r2SCAN+rVV10 predicts that bilayer PtSe2 with parallel AbC AbC stacking (sites lettered from the bottom, anions in capitals) has a van der Waals gap (distance between facing atomic planes) of 2.856 Å, a rigid-layer shear mode frequency of 19.3 cm-1 and a rigid-layer LBM frequency of 21.3 cm-1.

r2SCAN+rVV10 gives a bilayer of α-In2Se3 (fourfold side down) on α-In2Se3 (fourfold side up) in AcBbA BaAcB stacking (sites lettered from the bottom, anions in capitals) (remark: not checked against measurements) a van der Waals gap (distance between facing atomic planes) of 3.166 Å, a rigid-layer shear mode frequency of 11.4 cm-1 and a rigid-layer LBM frequency of 21.8 cm-1.

r2SCAN+rVV10 predicts that 3R-stacked bilayer WSe2 (AbA BcB) (under a vertical pressure of 0.5 GPa, sites lettered from the bottom, anions in capitals) (remark: not checked against measurements) has a van der Waals gap (distance between facing atomic planes) of 3.216 Å, an electrostatic potential difference (vacuum above minus vacuum below) of -54.5 mV, a rigid-layer shear mode frequency of 15.1 cm-1, a rigid-layer LBM frequency of 27.0 cm-1, an energy separation of the two uppermost valence bands at the K point of 62 meV and a mean on-site electrostatic potential of the top layer with respect to that of the bottom layer of -52.8 mV.

optB86b-vdW predicts that a parallel bilayer of MoSe2 in AbA BcB stacking (at +1% biaxial strain, sites lettered from the bottom, anions in capitals) (remark: not checked against measurements; sensitive to the choice of valence shells) has a van der Waals gap (distance between facing atomic planes) of 3.148 Å.

r2SCAN+rVV10 gives an AbA-BcB-stacked bilayer of Janus MoSSe (S-Mo-Se, bottom to top) on WSe2 (sites lettered from the bottom, anions in capitals, strained to a common lattice) (remark: not checked against measurements) a van der Waals gap (distance between facing atomic planes) of 3.147 Å, an electrostatic potential difference (vacuum above minus vacuum below) of 555.3 mV, a rigid-layer shear mode frequency of 17.5 cm-1, a rigid-layer LBM frequency of 28.8 cm-1 and a bottom-to-top interlayer electron transfer Δn of 5.57 ×10¹² cm⁻².

rev-vdW-DF2 gives an antiparallel HfSe2 homobilayer with the stacking sequence AbC AcB (at +4% biaxial strain, sites lettered from the bottom, anions in capitals) (remark: not checked against measurements; sensitive to the choice of valence shells) a van der Waals gap (distance between facing atomic planes) of 3.116 Å.

optB86b-vdW predicts that an antiparallel bilayer of WSi2N4 on MoSi2N4 in AbBcBbA BaAcAaB stacking (sites lettered from the bottom, anions in capitals, strained to a common lattice) (remark: not checked against measurements; sensitive to the choice of valence shells) has a van der Waals gap (distance between facing atomic planes) of 2.886 Å.

rev-vdW-DF2 gives an antiparallel ZrSe2 homobilayer with the stacking sequence AbC AcB (under a vertical pressure of 1 GPa, sites lettered from the bottom, anions in capitals) (remark: not checked against measurements; sensitive to the choice of valence shells) a van der Waals gap (distance between facing atomic planes) of 2.938 Å.

DFT (LDA) predicts that rhombohedral-stacked bilayer BN (Ab Bc from bottom to top) (at +2% biaxial strain, sites lettered from the bottom, anions in capitals) (remark: not checked against measurements) has a van der Waals gap (distance between facing atomic planes) of 3.218 Å, an electrostatic potential difference (vacuum above minus vacuum below) of 168.8 mV, a rigid-layer shear mode frequency of 38.5 cm-1, a rigid-layer LBM frequency of 82.4 cm-1 and a mean on-site electrostatic potential of the top layer with respect to that of the bottom layer of 164.1 mV.

optB86b-vdW predicts that monolayer WS2 on monolayer MoS2 in the antiparallel AbA BaB configuration (sites lettered from the bottom, anions in capitals, strained to a common lattice) (remark: not checked against measurements; sensitive to the choice of valence shells) has a van der Waals gap (distance between facing atomic planes) of 3.066 Å.